{"compound": "NbMoSe4 (niobium molybdenum selenide)", "space_group": "No. 187", "system": "-0.75% equibiaxial strain in (0001)", "method": "rev-vdW-DF2", "a-axis length [angstrom]": 3.351, "unit cell dimension c [angstrom]": 12.97, "density [g/cm^3]": 6.645, "average nearest-neighbor distance [angstrom]": 2.567, "minimum first-shell distance around Nb [angstrom]": 2.587, "d_max from Nb to its first coordination shell [angstrom]": 2.587}
{"compound": "ordered Sn0.5Si0.5O2", "space_group": "No. 65", "method": "revPBE", "volume [Å³/atom]": 11}